{"compound": "SnSi5C6", "space_group": "P3m1, no. 156", "method": "optB86b-vdW", "electron effective mass m* [mₑ]": 0.44}